First-principles data

crystal & system & method & remark & result \\
\hline
amorphous GaZnO_x (Ga/Zn = 1/1) & Zn atom (bonded to 4 O; 3.30 Å from the defect) at an O vacancy with one H 3.9 Å away (charge -1; as H on metal; the missing O was bonded to 3 Ga; the metals nearest to the vacant site are Ga at 1.3 Å, Ga at 1.5 Å, Zn at 1.8 Å, Zn at 3.2 Å and Zn at 3.3 Å) & HSE06 on r2SCAN geometries & such values missed their lab check; a learned potential made the glass; metals trap two of the electrons & quadrupole coupling C_Q of ⁶⁷Zn 16.7 MHz \\
amorphous Ga-Zn oxide (Ga:Zn = 2:1) & Zn atom (bonded to 4 O; 3.98 Å from the defect) at an O vacancy (charge +2; the missing O was bonded to 3 Ga; nearest metals Ga at 1.9 Å, Ga at 1.9 Å, Ga at 2.1 Å, Ga at 3.2 Å and Zn at 3.5 Å) & r2SCAN & such values missed their lab check; a learned potential made the glass; includes a lasting rearrangement of the glass & quadrupole coupling C_Q of ⁶⁷Zn -12.5 MHz; field-gradient asymmetry η 0.33 \\
amorphous indium gallium zinc oxide with an atomic ratio of In:Ga:Zn = 5:1:6 & Zn atom (bonded to 3 O at 1.88 to 1.89 Å), quenched sample no. 5, free of defects & HSE06 on r2SCAN geometries & such values missed their lab check; a learned potential made the glass & quadrupole coupling C_Q of ⁶⁷Zn 58.4 MHz \\
amorphous In-Ga-Zn oxide (In:Ga:Zn = 1:1:4) & Zn atom (with a share of the trapped electrons; neighbours O at 1.87, 2.00 and 2.49 Å; nearest metal Zn at 2.48 Å; 1.58 Å from the defect) at an O vacancy with one H 3.8 Å away (charge -1; as H on metal; the missing O was bonded to 1 In, 1 Ga and 2 Zn; the metals nearest to the vacant site are Zn at 1.6 Å, In at 1.6 Å, Zn at 2.1 Å, Zn at 2.4 Å and Ga at 2.9 Å) & r2SCAN & such values missed their lab check; a learned potential made the glass; it may ionize in a larger cell; metals trap two of the electrons, and in HSE06 such forms are almost never as stable as charge +1 & quadrupole coupling C_Q of ⁶⁷Zn 39.1 MHz; field-gradient asymmetry η 0.54 \\
amorphous In-Ga-Zn oxide (In:Ga:Zn = 5:1:3) & Zn atom (bonded to 4 O; 3.63 Å from the defect) at interstitial H (charge -1; as H on metal; nearest metals In at 1.8 Å, In at 2.0 Å, Zn at 2.5 Å, Zn at 2.7 Å and In at 2.9 Å) & HSE06 on r2SCAN geometries & such values missed their lab check; a learned potential made the glass; usually not the lowest form at this charge & quadrupole coupling C_Q of ⁶⁷Zn 21.7 MHz \\
amorphous indium gallium zinc oxide with an atomic ratio of In:Ga:Zn = 2:3:1 & Zn atom (bonded to 4 O; 2.87 Å from the defect) at interstitial H (charge -1; as H on metal; nearest metals Ga at 1.7 Å, In at 2.2 Å, Ga at 2.8 Å, Zn at 2.9 Å and In at 3.0 Å) & LAK on r2SCAN geometries & such values missed their lab check; a learned potential made the glass; usually not the lowest form at this charge; includes a lasting rearrangement of the glass & quadrupole coupling C_Q of ⁶⁷Zn 17.9 MHz \\
amorphous indium gallium zinc oxide with an atomic ratio of In:Ga:Zn = 2:1:2 & Zn atom (bonded to 4 O; 2.72 Å from the defect) at interstitial H (charge +1; as a hydroxyl; nearest metals Zn at 2.5 Å, In at 2.7 Å, Zn at 2.7 Å, In at 2.8 Å and In at 3.5 Å) & HSE06 on r2SCAN geometries & such values missed their lab check; a learned potential made the glass; includes a lasting rearrangement of the glass & quadrupole coupling C_Q of ⁶⁷Zn 19.7 MHz \\
amorphous InZnO_x (In/Zn = 2/1) & Zn atom (bonded to 4 O; 3.78 Å from the defect) (the higher in coupling of 2 such) at an O vacancy (charge +2; the missing O was bonded to 3 In; nearest metals In at 2.0 Å, In at 2.3 Å, Zn at 3.3 Å, In at 3.3 Å and In at 3.6 Å) & LAK on r2SCAN geometries & such values missed their lab check; a learned potential made the glass; the structure isn't a minimum in HSE06; includes a lasting rearrangement of the glass & quadrupole coupling C_Q of ⁶⁷Zn 16.0 MHz \\
amorphous GaZnO_x (Ga/Zn = 1/5) & Zn atom (bonded to 4 O; 3.54 Å from the defect) at interstitial H (charge -1; as H on metal; nearest metals Zn at 1.6 Å, Zn at 1.8 Å, Zn at 3.1 Å, Zn at 3.2 Å and Ga at 3.3 Å) & HSE06 on r2SCAN geometries & such values missed their lab check; a learned potential made the glass; usually not the lowest form at this charge; the sign means little, as η is near 1 & quadrupole coupling C_Q of ⁶⁷Zn 18.2 MHz \\
amorphous indium gallium zinc oxide with an atomic ratio of In:Ga:Zn = 2:1:3 & Zn atom (neighbours O at 1.91, 1.92, 2.11 and 2.13 Å; nearest metal Ga at 2.88 Å; 3.93 Å from the defect) at an O vacancy (charge +2; the missing O was bonded to 1 In, 1 Ga and 2 Zn; nearest metals Zn at 2.2 Å, Ga at 2.3 Å, Zn at 2.4 Å, In at 2.6 Å and Zn at 3.4 Å) & LAK on r2SCAN geometries & such values missed their lab check; a learned potential made the glass & quadrupole coupling C_Q of ⁶⁷Zn 32.3 MHz; field-gradient asymmetry η 0.56 \\
amorphous InZnO_x (In/Zn = 1/5) & Zn atom (bonded to 5 O; 2.64 Å from the defect) at interstitial H (charge +1; as a hydroxyl; nearest metals Zn at 2.4 Å, Zn at 2.5 Å, Zn at 2.5 Å, Zn at 2.6 Å and Zn at 2.6 Å) & LAK on r2SCAN geometries & such values missed their lab check; a learned potential made the glass; includes a lasting rearrangement of the glass & quadrupole coupling C_Q of ⁶⁷Zn 15.9 MHz \\
amorphous indium gallium zinc oxide with an atomic ratio of In:Ga:Zn = 1:1:2 & Zn atom (bonded to 4 O; 2.51 Å from the defect) at interstitial H (charge -1; as a hydroxyl; nearest metals Zn at 2.4 Å, Zn at 2.5 Å, Zn at 2.5 Å, Ga at 2.5 Å and Zn at 2.9 Å) & LAK on r2SCAN geometries & such values missed their lab check; a learned potential made the glass; it may ionize in a larger cell; metals trap two of the electrons, and in HSE06 such forms are almost never as stable as charge +1 & quadrupole coupling C_Q of ⁶⁷Zn 26.3 MHz \\
amorphous indium gallium zinc oxide with an atomic ratio of In:Ga:Zn = 1:3:6 & Zn atom (bonded to 4 O; 3.15 Å from the defect) at an O vacancy holding two H (charge +2; as one H on metal and a hydroxyl; the missing O was bonded to 3 In and 1 Zn; nearest metals In at 2.2 Å, In at 2.4 Å, Zn at 2.5 Å, In at 3.1 Å and In at 3.2 Å) & LAK on r2SCAN geometries & such values missed their lab check; a learned potential made the glass & quadrupole coupling C_Q of ⁶⁷Zn 18.3 MHz \\
a-InGaZnO4 & Zn atom (bonded to 4 O; 3.81 Å from the defect) at an O vacancy holding one H (charge -1; as H on metal; the missing O was bonded to 2 Ga and 1 Zn; nearest metals Ga at 1.4 Å, Zn at 1.9 Å, Ga at 2.3 Å, Ga at 3.0 Å and Zn at 3.4 Å) & LAK on r2SCAN geometries & such values missed their lab check; a learned potential made the glass; it may ionize in a larger cell; metals trap two of the electrons, and in HSE06 such forms are almost never as stable as charge +1 & quadrupole coupling C_Q of ⁶⁷Zn 28.1 MHz \\
amorphous In-Zn oxide (In:Zn = 1:3) & Zn atom (bonded to 4 O; 3.73 Å from the defect) at an O vacancy (charge +2; the missing O was bonded to 1 In and 3 Zn; nearest metals Zn at 2.1 Å, Zn at 2.1 Å, In at 2.5 Å, Zn at 2.8 Å and In at 3.3 Å) & HSE06 on r2SCAN geometries & such values missed their lab check; a learned potential made the glass; the sign means little, as η is near 1 & quadrupole coupling C_Q of ⁶⁷Zn -25.2 MHz \\
amorphous indium gallium zinc oxide with an atomic ratio of In:Ga:Zn = 1:2:1 & Zn atom (bonded to 3 O and 1 H; to 4 O without the defect; 1.77 Å from the defect) at interstitial H (charge -1; as H on metal; nearest metals Zn at 1.6 Å, Zn at 1.8 Å, Zn at 2.9 Å, In at 3.3 Å and Ga at 3.5 Å) & LAK on r2SCAN geometries & such values missed their lab check; a learned potential made the glass; usually not the lowest form at this charge; includes a lasting rearrangement of the glass & quadrupole coupling C_Q of ⁶⁷Zn 20.2 MHz \\
amorphous indium gallium zinc oxide with an atomic ratio of In:Ga:Zn = 1:4:1 & Zn atom (bonded to 4 O at 1.88 to 2.08 Å), quenched sample no. 6, free of defects & HSE06 on r2SCAN geometries & such values missed their lab check; a learned potential made the glass & quadrupole coupling C_Q of ⁶⁷Zn -27.1 MHz \\
amorphous In-Ga-Zn oxide (In:Ga:Zn = 10:1:1) & Zn atom (bonded to 4 O; 3.42 Å from the defect) at an O vacancy holding one H (charge -1; as H on metal; the missing O was bonded to 4 In; nearest metals In at 2.0 Å, In at 2.0 Å, In at 2.5 Å, In at 2.5 Å and Zn at 3.4 Å) & HSE06 on r2SCAN geometries & such values missed their lab check; a learned potential made the glass; it may ionize in a larger cell; metals trap two of the electrons, and in HSE06 such forms are almost never as stable as charge +1; the sign means little, as η is near 1 & quadrupole coupling C_Q of ⁶⁷Zn 14.6 MHz \\
amorphous indium gallium zinc oxide with an atomic ratio of In:Ga:Zn = 3:2:1 & Zn atom (bonded to 4 O; 2.57 Å from the defect) at an O vacancy (charge +2; the missing O was bonded to 1 In, 1 Ga and 1 Zn; nearest metals Ga at 2.2 Å, In at 2.5 Å, Zn at 2.6 Å, In at 3.1 Å and Ga at 3.5 Å) & r2SCAN & such values missed their lab check; a learned potential made the glass; the sign means little, as η is near 1 & quadrupole coupling C_Q of ⁶⁷Zn 23.5 MHz; field-gradient asymmetry η 0.99 \\
amorphous indium gallium zinc oxide with an atomic ratio of In:Ga:Zn = 2:1:1 & Zn atom (bonded to 4 O; to 5 O without the defect; 2.92 Å from the defect) at an O vacancy (charge +2; the missing O was bonded to 3 In and 1 Zn; nearest metals In at 2.2 Å, In at 2.4 Å, In at 2.4 Å, Zn at 2.9 Å and Ga at 3.5 Å) & r2SCAN & such values missed their lab check; a learned potential made the glass; includes a lasting rearrangement of the glass & quadrupole coupling C_Q of ⁶⁷Zn 12.5 MHz; field-gradient asymmetry η 0.84 \\
amorphous InZnO_x (In/Zn = 1/2) & Zn atom (bonded to 5 O; to 4 O without the defect; 2.68 Å from the defect) at an O vacancy holding two H (charge +2; as one H on metal and a hydroxyl; the missing O was bonded to 2 In and 2 Zn; nearest metals Zn at 1.9 Å, In at 2.4 Å, Zn at 2.7 Å, In at 2.7 Å and Zn at 3.1 Å) & HSE06 on r2SCAN geometries & such values missed their lab check; a learned potential made the glass; the sign means little, as η is near 1 & quadrupole coupling C_Q of ⁶⁷Zn -23.6 MHz \\
amorphous GaZnO_x (Ga/Zn = 1/2) & Zn atom (bonded to 3 O; to 4 O without the defect; 3.83 Å from the defect) at an O vacancy (charge 0; the missing O was bonded to 1 Ga and 3 Zn; nearest metals Zn at 1.4 Å, Zn at 1.8 Å, Zn at 1.8 Å, Ga at 3.2 Å and Zn at 3.2 Å) & LAK on r2SCAN geometries & such values missed their lab check; a learned potential made the glass; includes a lasting rearrangement of the glass; the sign means little, as η is near 1 & quadrupole coupling C_Q of ⁶⁷Zn 48.9 MHz \\
amorphous GaZnO_x (Ga/Zn = 5/1) & Zn atom (bonded to 4 O; 3.69 Å from the defect) at an O vacancy (charge +2; the missing O was bonded to 2 Ga and 1 Zn; nearest metals Ga at 2.0 Å, Ga at 2.1 Å, Zn at 2.5 Å, Ga at 3.6 Å and Zn at 3.7 Å) & LAK on r2SCAN geometries & such values missed their lab check; a learned potential made the glass & quadrupole coupling C_Q of ⁶⁷Zn 45.8 MHz \\
amorphous InZnO_x (In/Zn = 5/1) & Zn atom (bonded to 5 O; 3.72 Å from the defect) at an O vacancy (charge +2; the missing O was bonded to 4 In; nearest metals In at 2.3 Å, In at 2.7 Å, In at 2.7 Å, In at 2.8 Å and In at 3.4 Å) & LAK on r2SCAN geometries & such values missed their lab check; a learned potential made the glass & quadrupole coupling C_Q of ⁶⁷Zn 12.5 MHz \\